orthorhombic NiSi (Pmmn, #59), point defect Zn_{Ni}, +0.75% equibiaxial strain parallel to (001), Zn doping level 25%
functional: DFT (PBEsol)
DOS within ~0.4 eV of EF: 0.373 states/eV per atom